DFT results

Crystal & Space group & Case & Functional & Remark & Result \\
\hline
chalcopyrite copper gallium telluride & - & Pb$_\text{Ga}$, substitution level 1/8 & HSE06 & doubtful: it includes the strain energy of another functional's geometry & substitution energy E$_{sub}$ 1.38 eV \\
InTa$_2$Se$_2$S$_2$ & Imm2 & - & HSE06 & doubtful: it includes the strain energy of another functional's geometry & E$_f$ -0.98 eV atom⁻¹ \\